Calculated properties

When gallium aluminum arsenide (GaAlAs2) (space group Cm) is calculated with PBE, the average bond length from As to its 4 closest atoms is 2.491 Å.
When In5AlAs4P2 (space group Pmm2) is calculated with r2SCAN, the average bond length from As to its 4 closest atoms is 2.609 Å.